{"compound": "cubic LaCa₃N₃", "space_group": "Pm3̄m", "method": "r2SCAN meta-GGA", "heat of formation [eV atom⁻¹]": -0.96}